According to r2SCAN+SOC, C14H20N2O4 (C2/c) has an energy separation of the spin-split valence bands of 0.00 meV, a valence-band spin-splitting constant of 0.00 eV Å, a spin-orbit-induced spin splitting in the conduction band of 0.00 meV and a linear spin-splitting coefficient of the conduction band of 0.00 eV Å. According to r2SCAN+rVV10, BiInS (Pnma) has a bulk modulus K of 32 GPa. At the DFT (r2SCAN) level, La3Pd2In9 (Immm) shows an unscreened free-electron (Drude) plasma energy of 3.13 eV, a lowest unscreened intraband plasma energy over electric-field directions of 2.30 eV, an energy of the lowest-lying plasmon of 11.75 eV, a plasmonic quality factor −ε_1/ε_2 at 633 nm of 0.22, an α_s (opaque sample) of 41 % and a light transmittance τ_v of a 10 nm layer of 23 %. At the DFT (r2SCAN) level, ordered Cu3Ta0.5Nb0.5S4 (P-4m2) shows a Nb quadrupolar coupling magnitude of 0.790 MHz and a highest-frequency Nb NQR line of 0.132 MHz. At the DFT (r2SCAN) level, Hf2RhSi2 (P4/mbm) shows a mean Bader atomic volume of hafnium of 14.0 Å^3, a mean Bader atomic volume of rhodium of 20.5 Å^3 and a mean Bader atomic volume of silicon of 16.1 Å^3. According to DFT (r2SCAN), Zr4Pt2N (Fd-3m) has a Zr 4d orbital occupancy per atom of 2.9, an occupied Zr 4d band center relative to the Fermi level of -2.73 eV, a Pt 5d orbital occupancy per atom of 8.8, an occupied Pt 5d band center relative to the Fermi level of -4.15 eV, a N 2p orbital occupancy per atom of 4.1 and an occupied N 2p band center relative to the Fermi level of -4.59 eV. According to r2SCAN+rVV10, BaNbS4 (C2/c) has an avg. Bader charge (Ba) of 1.51 e, an avg. Bader charge (Nb) of 1.80 e and an avg. Bader charge (S) of -0.83 e. According to DFT (r2SCAN), CoIr2 (P-3m1) has a real part of the dielectric constant at a wavelength of 633 nm of -27 and an ε″(633 nm) of 28.